DFT results

crystal & space group & case & theory & remark & highest-frequency Γ mode without LO–TO splitting [cm⁻¹] \\
\hline
rhombohedral ordered Cd0.6Hg0.4Te & R3m, rhombohedral & - & Stillinger-Weber (force field) & without LO-TO splitting & 202 \\
rhombohedral ordered Hg0.2Zn0.8Se0.4Te0.6 & R3m, rhombohedral & +1.2% uniaxial deformation along [11-20] & DFT-PBEsol & without LO-TO splitting & 215 \\